r²SCAN predicts that ZnBeTe<sub>2</sub> (Pca2<sub>1</sub>) has a bulk modulus of 54 GPa.